Computed values

* HgInAlS4 [I-4]: r²SCAN+rVV10 bulk modulus B 40 GPa
* ErGaO3 [P63cm]: r2SCAN bulk modulus B 184 GPa
* ZnOsO4 [Cmmm]: r2SCAN bulk modulus B 185 GPa
* Pr2Rh5Sn4 [Fmmm]: r2SCAN bulk modulus B 120 GPa